Cd6HgTe7 (P1, triclinic), neutral cadmium-site vacancy (V(Cd)) (site 4 of 6), 28-atom cell, from the pure elements | r2SCAN | energy of formation 2.90 eV
Zr2PtSi2 (Immm, orthorhombic) | PBEsol | enthalpy of formation -1.12 eV atom⁻¹
VPd6Cu5 (Cmmm) | optPBE-vdW (remark: doubtful: it includes the strain energy of another functional's geometry) | enthalpy of formation -0.15 eV atom⁻¹
BiPO4 (Cmcm, orthorhombic), (100) facet, 3.5 Å film | MACE-MPA-0+D3(BJ) (machine-learned potential) | surface energy γ 0.66 J/m2
Ba3Sc2NbO9 (P-3m1, trigonal), neutral niobium antisite on the scandium site (Nb(Sc)), 30-atom cell, from the pure elements | r2SCAN | energy of formation -3.28 eV
FePt4Ni3 (I4/mmm, tetragonal) | EAM (force field) | B0 213 GPa
Rb2Mn3Se4 (Ibam, orthorhombic), neutral manganese-site vacancy (V(Mn)) (site 1 of 2), 36-atom cell | HSE06 (remark: not the ground state) | theoretical largest spacing between adjacent energy levels near the Fermi level 2.051 eV | theoretical ε(lowest unoccupied) − ε(highest occupied) 0.090 eV | net μ_spin per cell 53 μB | maximum atom-resolved spin moment 4.549 μB
ilmenite-type ZnGeO3 (R-3, rhombohedral), (10-11) facet, 8.2 Å film | LDA (remark: doubtful: it includes the strain energy of another functional's geometry) | surface energy γ 1.90 J/m2